First-principles data

cubic diamond (carbon), (111) surface, 4.1 Å film, hydrogen-capped
functional: PBE+D3(BJ)
ionization potential: 4.13 eV

alpha-quartz GeO2 in P3121, (0001) surface, 7.6 Å film
functional: HSE06@PBE
ionization potential: 9.63 eV

AlN (aluminum nitride), (10-10) surface, 5.4 Å film
functional: HSE06@PBE
ionization potential: 6.56 eV
measured: AlN (P63mc): ionisation energy 9.5 eV (air-exposed epitaxial film, unchanged after sputter and anneal, synchrotron ARUPS)

zinc-blende BP in F-43m, (110) surface, 20.9 Å film
functional: vdW-DF-C09
ionization potential: 5.45 eV

wolframite-type ScNbO4 in P2/c, (001) surface, 5.1 Å film
functional: PBEsol
ionization potential: 6.90 eV

InGaO3 in R-3, (0001) surface, 19.1 Å film
functional: WC
ionization potential: 6.17 eV

Cd2SeS(100) surface in Pmn21, 4.3 Å film
functional: AM05
ionization potential: 5.77 eV

MgZnSe2(11-20) surface in P3m1, 4.1 Å film
functional: PBEsol
ionization potential: 6.25 eV

Ge (germanium), (111) surface, 16.4 Å film, hydrogen-capped
functional: r²SCAN
ionization potential: 4.53 eV

Ga2In3As5(11-20) surface in R3m, 4.2 Å film
functional: r²SCAN
ionization potential: 5.41 eV

InGa2P2As, film with its surfaces parallel to the (100) planes, about 8 Å thick (on the ordered crystal's own axes)
functional: PBE
ionization potential: 5.13 eV

InVC2 in P63mc, (10-10) surface, 5.9 Å film
functional: PBEsol
ionization potential: 4.91 eV

alpha-SnO in P4/nmm, sheet, 3 layers
functional: LDA
ionization potential: 4.55 eV
measured: SnO (P4/nmm): ionisation energy 4.65 eV (film, p-type, measured in air, photoelectron spectroscopy in air)

HfZrO4, (010) film, about 10 Å thick (on the ordered crystal's own axes)
functional: LDA
ionization potential: 7.40 eV

anatase-type zirconium oxide(110) surface in I41/amd, 5.7 Å film
functional: HSE06@PBE
ionization potential: 7.92 eV

ZrNCl, sheet
functional: r²SCAN
ionization potential: 6.70 eV

W3S4Se2 in Cm, 2D form, 1 layer
functional: LDA
remark: doubtful
ionization potential: 5.49 eV

GaBO2S in Ima2, (010) surface, 18.0 Å film
functional: HSE06@PBE
ionization potential: 6.96 eV

tetradymite-type Sb2SeTe2 in R-3m, sheet, 3 layers
functional: LDA
ionization potential: 4.92 eV

hexagonal lanthanum(III) oxide(0001) surface in P-3m1, 12.4 Å film
functional: LDA
ionization potential: 5.95 eV

MnI2 (manganese diiodide) in P-3m1, 2D form, 2 layers
functional: LDA
remark: not the ground state
ionization potential: 5.48 eV

CdS (cadmium(II) sulfide), film with its surfaces parallel to the (11-20) planes, about 8 Å thick, with Se for the outermost S
functional: BLYP
ionization potential: 5.68 eV

Cd5STe4(11-20) surface in R3m, 4.6 Å film
functional: PBE+D3
ionization potential: 5.54 eV

CaBiS2F, 2D form
functional: WC
ionization potential: 5.19 eV

KYS2 in R-3m, (11-20) surface, 8.1 Å film
functional: HSE06@PBE
ionization potential: 5.40 eV

TiSiN2O(010) surface in Cc, 8.7 Å film
functional: HSEsol
ionization potential: 5.98 eV

chlorargyrite (silver(I) chloride), (001) surface, 16.8 Å film
functional: HSE06
ionization potential: 6.57 eV
measured: AgCl (Fm-3m): ionisation energy 7.55 eV (UPS)

SiGe(010) surface in Pmm2, 5.9 Å film, hydrogen-capped
functional: LDA
ionization potential: 4.52 eV

CrSBr (chromium sulfur bromide) in Pmmn, 2D form, 1 layer
functional: rev-vdW-DF2
ionization potential: 5.97 eV

SrCaH4(100) surface in Pmn21, 9.3 Å film
functional: PBEsol
ionization potential: 4.33 eV

Rb2CdCl4 in I4/mmm, (100) surface, 7.8 Å film
functional: r²SCAN
ionization potential: 6.32 eV

ZnInAlO4(11-20) surface in R3m, 4.9 Å film
functional: WC
ionization potential: 5.67 eV